Calculated properties

Formula & Space group & Case & Functional & Remark & Result & measured \\
\hline
Ga$_{5}$AlN$_{5}$As & P3m1 & Cd$_{\mathrm{Ga}}$ defect (site 1 of 5), 1-in-20 replacement & DFT (LDA) & doubtful: it includes the strain energy of another functional's geometry & substitution energy E$_{sub}$ 1.77 eV & - \\
t-ZrO$_{2}$ & - & Ag$_{\mathrm{Zr}}$ defect, dopant: Ag, 12.5% & DFT-HSE06 & - & calculated largest energy gap near the Fermi level 3.427 eV; calculated electronic gap between occupied and empty levels 1.439 eV; total magnetization of the cell 1 μB; maximum atom-resolved spin moment 0.253 μB & undoped ZrO2 (tetragonal, P42/nmc): band gap = 5.8 eV \\